First-principles data

Within transition-state theory on r²SCAN+rVV10 (no better than guessing on published processes), the initial uptake of bis(ethylcyclopentadienyl)ruthenium after the inhibitor benzotriazole (100 Pa; a full layer wherever it stays) on pristine Ru(0001) compared to a-SiO2 with a surface OH density of 4.1 per nm² (precursor at 10 Pa) (remark: this method missed its lab check on sticking probabilities; first steps on ideal surfaces, not a film's selectivity; one patch of a glass that a learned potential made; the slab has a lower form; this approach missed its lab check on selectivity; uptake on Ru(0001) may be too high; uptake on SiO2 is rough) is found to have a log10 of the uptake rate on Ru(0001) over that on SiO2 (250 °C) of 22.1 and a log10 of the uptake rate on Ru(0001) over that on SiO2 (350 °C) of 19.7.